Simulation summary

At the r2SCAN meta-GGA level, a (100)-oriented surface of Ga3InPd4La2 (space group P-4m2, #115) (top layer LaPd2InGa, then LaPd2Ga2) shows a vacuum work function of 3.96 eV.
According to HSE06 hybrid DFT, IrBi2S4Br (space group C2/m, #12) has a calculated band gap energy Eg of the free-standing monolayer of 1.62 eV.
According to r2SCAN meta-GGA, a neutral missing scandium atom (VSc) in inverse perovskite InSc3C (Sc-rich) has an unrelaxed defect formation energy of 5.03 eV and a total magnetic moment change ΔM of 0.0 μB.
According to RPA+ on r2SCAN's orbitals, chlorine hopping between interstitial positions in 4H-SiC (1+ charge state) (remark: this method missed its lab check) has a migration energy within the (0 0 1) plane of 2.05 eV.
According to HSE06 hybrid DFT, a substitutional iron impurity at the gallium site (FeGa) in Al3GaSb4 (space group P-43m, #215) has a trap level Et − Ev (-1/0) of 0.19 eV and a trap depth Ec − Et (-1/0) of 0.93 eV.
At the r2SCAN meta-GGA level, the (010) surface of LiGaCl4 (space group P21/c) (ending in Li over Cl) shows an outward displacement of the outermost Li atoms relative to the slab centre of -0.60 angstrom.
According to r2SCAN meta-GGA, the (100) surface of full-Heusler Ni2HfSn (space group Fm-3m) (ending in HfSn over 2 Ni) has a vacuum work function of 3.64 eV.
According to r2SCAN with HSE06 band edges, a lithium interstitial (Li_i) in ZnSeO3 (space group Pnma, #62) (in the growth that favours it most) (remark: further charges may be stable) has a formation energy with the Fermi level at midgap of 2.68 eV.
At the r2SCAN meta-GGA level, Ge migration by the interstitial mechanism in ZnS (zinc-blende, charge 0) (remark: this method missed its lab check) shows an energy barrier for migration in three dimensions of 0.71 eV.
According to r2SCAN+rVV10, a (0001)-oriented surface of Cu4Sr3Ba (space group P3m1, #156) (top layer Sr, then 2 Cu, Sr and Ba) has a vacuum work function of 2.81 eV.
At the HSE06 hybrid DFT level, a (001)-oriented surface of CrSrF4 (space group I4/mcm, #140) (top layer half a layer of Cr, then 2 F, from the bulk band edges) shows a conduction band minimum below the vacuum level of 1.82 eV.
At the r2SCAN+rVV10 level, a (111)-oriented surface of TeSe2 (space group C2/m, #12) (top layer half a layer of TeSe2, then TeSe2, from the bulk band edges) shows a conduction band minimum below the vacuum level of 4.21 eV.